Simulation summary

Co1 Fe12 Ge3 (Pm-3m); r2SCAN; theoretical energy band gap 0.00 eV
Ba2HfTaS6 (R-3m); r2SCAN; real part of the dielectric function at 633 nm 9.6; absorptive part ε2 of the complex permittivity for 633 nm light 3.0
ordered ZnIn0.5Ga0.5 (Cmcm); r2SCAN; ⟨q_Bader⟩(Zn) -0.03 e; ⟨q_Bader⟩(In) 0.28 e; ⟨q_Bader⟩(Ga) -0.21 e
Ca2AgSb (P4/mmm); r2SCAN+rVV10; formation enthalpy -0.73 eV atom⁻¹
Cu1 F6 Mg1 Ni1 (P4_2nm); r2SCAN+U; shortest Cu–F distance 1.93 Å; shortest Mg–F distance 1.94 Å; shortest Ni–F distance 1.96 Å
Br12 Ca5 Sn1 (C2/m); r2SCAN; r²SCAN energy gap without spin-orbit interaction 3.68 eV
Ca1 O6 Sn1 Te1 (P-31c); HSE06; theoretical energy band gap 4.62 eV
Bi1 La12 Si6 (Im-3); r2SCAN; ⟨q_Bader⟩(La) 0.94 e; ⟨q_Bader⟩(Si) -1.51 e; ⟨q_Bader⟩(Bi) -1.87 e